First-principles data

Task: estimate the Stillinger-Weber (force field) result for rhombohedral ordered HgS₀.₆Se₀.₂Te₀.₂ (space group R3m).
Answer: volume 27.2 Å³/atom

Task: estimate the r2SCAN+rVV10 result for orthorhombic MoGeSi (space group Cmcm) (-1% biaxial strain in the (010) plane).
Answer: density of states within about 0.2 eV of the Fermi level 0.102 states/eV per atom

Task: estimate the vdW-DF result for orthorhombic BaPbZr₂O₆ (space group Pmm2) (+1.5% uniaxial strain along [001]) (remark: doubtful).
Answer: mean electron mass 0.69 m_e

Task: estimate the GGA-PBE result for hexagonal ordered W₀.₂₅Mo₀.₇₅N (space group P-6m2) (+3% biaxial strain in the (0001) plane).
Answer: strain normal to the (0001) plane -1.606 %

Task: estimate the r²SCAN result for a free-standing 2D crystal of Zr₂VWSe₈ (remark: not the ground state; doubtful).
Answer: largest spin moment on one atom 1.565 μB

Q: What does GGA-PBEsol give for tetragonal ordered Sc₀.₁₂₅In₀.₁₂₅Ga₀.₅Al₀.₂₅N (space group I-4m2) (remark: doubtful: it includes the strain energy of another functional's geometry)?
A: The energy of formation is -0.98 eV/atom.

Q: What does HSE06 give for a free-standing 2D crystal of cadmium(II) iodide (+0.8% biaxial strain in its plane)?
A: The calculated band gap is 3.56 eV.

Task: estimate the GGA-PBEsol result for MgZn6O7 (space group C2/m).
Answer: lowest optical phonon at the zone centre (negative if imaginary) 117.3 cm⁻¹

Q: What does HSE06 give for rhombohedral BTO?
A: The calculated band gap is 3.74 eV.
In the lab, BaTiO3 (tetragonal, P4mm) shows a band gap of 3.2 eV (approximate).

Task: estimate the GGA-PBEsol result for tetragonal Ba₂NbTiO₆ (space group P4/mmm) (+4.5% shear strain between [100] and [001]).
Answer: density of states within about 0.2 eV of the Fermi level 0.217 states/eV per atom, energy relative to the unstrained cell 8.363 meV/atom and shear stress 4.602 GPa

Task: estimate the LDA result for a sheet of CoO2 (+1.6% uniaxial strain in its plane, at right angles to a shortest lattice vector).
Answer: work function 7.95 eV

Q: What does GGA-PBEsol give for orthorhombic BaPbTi₂O₆ (space group Pmm2) (remark: doubtful)?
A: The hole mass (harmonic mean over directions) is 0.882 m_e.

Q: What does PBE+D3(BJ) give for trigonal selenium (+0.8% biaxial strain in the (0001) plane)?
A: The lattice constant a is 4.090 Å, the lattice constant c is 5.110 Å, the density is 5.314 g/cm³, the mean distance to the nearest neighbour is 2.438 Å, the shortest distance from Se to its first shell of neighbours is 2.438 Å and the longest distance from Se to its first shell of neighbours is 2.438 Å.
As measured, unstrained Se (hexagonal chains, P3121) has a density of 4.81 g/cm³ (298 K). As measured, unstrained Se (γ, P3121) has a = 4.36, c = 4.96 Å.

Q: What does r²SCAN give for cubic CsRbZrI₆ (space group F-43m)?
A: The calculated smallest direct gap is 2.026 eV.

Q: What does HSE06@PBE give for tetragonal ordered Hf₀.₂₅Zr₀.₇₅S₂ (space group I-42m)?
A: The calculated smallest direct gap is 2.026 eV.

Task: estimate the GW (G0W0@PBEsol) result for orthorhombic GeTiO₄ (space group Cmmm).
Answer: calculated band gap 2.81 eV